r²SCAN predicts that monoclinic Bi₂IInS₄ [C2/m] (biaxially strained by +3% in the (001) plane) has an average electron effective mass of 0.39 m_0.
rVV10 predicts that monoclinic C₆ClI₂N₃O₆ [C2] has an average electron effective mass of 5.12 m_0.
WC predicts that tetragonal CdHgMg₂Te₄ [I4̄] (biaxially strained by +1.5% in the (001) plane) has an average electron effective mass of 0.10 m_0.
GGA-PBEsol gives tetragonal Ag₃CuS₂ [I4₁/a] (biaxially strained by +1.6% in the (001) plane) (remark: doubtful: the result may have an error that comes from the set-up or the analysis) an average electron effective mass of 0.45 m_0.
mBJ gives trigonal OSeSn [P3₁] an average electron effective mass of 0.40 m_0.
HSE gives BeO [P42/mnm] (-3% uniaxial strain along [100]) an average electron effective mass of 0.58 m_0.
r²SCAN gives Cs2PtSb2 [Cmcm] an average electron effective mass of 0.58 m_0.
LAK predicts that FrRb2TaTe4 [I-42m] has an average electron effective mass of 0.77 m_0.
r²SCAN+D3(BJ) predicts that triclinic C₃H₅N₉ [P1̄] (at 3 gigapascals) has an average electron effective mass of 1.77 m_0.
rVV10 predicts that monoclinic C₇H₄Cl₂O [P2₁] has an average electron effective mass of 3.13 m_0.
GLLB-SC gives Cd3Zn2STe4 [Cm] an average electron effective mass of 0.10 m_0.
SG4 predicts that InGa4P2As3 [Imm2] (-3% uniaxial strain along [010], other dimensions held) has an average electron effective mass of 0.06 m_0.
r²SCAN+D3(BJ) predicts that hexagonal N [P6₃/mmc] (biaxially strained by -1% in the (0001) plane) has an average electron effective mass of 1.59 m_0.
r²SCAN+D3(BJ) gives monoclinic AsITe [C2] an average electron effective mass of 0.41 m_0.
r²SCAN-L predicts that monoclinic As₂GaInORb₂ [Cm] (at 3 gigapascals) has an average electron effective mass of 0.31 m_0.
HSE gives 4H-CSi [P6₃mc] ([11̄00]–[0001] shear strain: +1.2%) (remark: doubtful) an average electron effective mass of 0.34 m_0. Measurements on unstrained CSi (4H, P63mc) find an electron mass of 0.36 m_e (300 K).